Simulation summary

Ba<sub>2</sub>CuWO<sub>6</sub> in I4/mmm was studied in r2SCAN+U, where its density equals 7.61 g/cc and its energy above the convex hull of competing phases equals 4 meV per atom.
SrCaBiTaO<sub>6</sub> in R3 was studied in r²SCAN, where its density equals 7.00 g/cc, its energy above the convex hull of competing phases equals 16 meV per atom and its atomization energy per atom equals 5.93 eV atom⁻¹.
CoPt<sub>2</sub> in P-3m1 was studied in r²SCAN, where its density equals 17.56 g/cc, its energy above the convex hull of competing phases equals 41 meV per atom, its atomization energy per atom equals 5.48 eV atom⁻¹ and its density of states at the Fermi level equals 0.84 per eV per atom.
Cu<sub>4</sub>HfTe<sub>4</sub> in I-42m was studied in r2SCAN+rVV10, where its density equals 7.19 g/cc, its energy above the convex hull of competing phases equals 54 meV per atom and its atomization energy per atom equals 4.02 eV atom⁻¹.
Within r2SCAN+rVV10, TlSb<sub>3</sub>(N<sub>3</sub>)<sub>12</sub> in P1 is found to have a density of 3.32 g/cc and an atomization energy per atom of 3.97 eV atom⁻¹.
KBi<sub>2</sub>OS<sub>2</sub>Cl in P4/nmm was studied in r2SCAN+rVV10, where its density equals 5.80 g/cc, its energy above the convex hull of competing phases equals 49 meV per atom and its atomization energy per atom equals 3.50 eV atom⁻¹.
Within r2SCAN+rVV10, MgSn<sub>3</sub>Si<sub>2</sub>Te<sub>8</sub> in R-3m is found to have a density of 5.40 g/cc, an energy above the convex hull of competing phases of 150 meV per atom, an atomization energy per atom of 3.14 eV atom⁻¹ and a density of states at the Fermi level of 0.22 per eV per atom.
AcZr<sub>2</sub>N<sub>3</sub> in P-3m1 was studied in r²SCAN, where its density equals 8.72 g/cc, its energy above the convex hull of competing phases equals 56 meV per atom, its atomization energy per atom equals 6.56 eV atom⁻¹ and its density of states at the Fermi level equals 0.26 per eV per atom.
Within r²SCAN, Sc6Mg2B8F in P3m1 is found to have a density of 3.20 g/cc, an atomization energy per atom of 5.54 eV atom⁻¹ and a density of states at the Fermi level of 0.437 per eV per atom.
Within r²SCAN, TlCrGeSeS3 in P-1 is found to have a density of 4.57 g/cc, an energy above the convex hull of competing phases of 36 meV per atom and an atomization energy per atom of 3.61 eV atom⁻¹.
Within r²SCAN, LuYO<sub>2</sub> in R-3m is found to have a density of 7.01 g/cc, an energy above the convex hull of competing phases of 64 meV per atom, an atomization energy per atom of 6.69 eV atom⁻¹ and a density of states at the Fermi level of 0.13 per eV per atom.
Si4TeBr6 in I-4 was studied in r2SCAN+rVV10, where its density equals 2.87 g/cc, its energy above the convex hull of competing phases equals 75 meV per atom and its atomization energy per atom equals 3.32 eV atom⁻¹.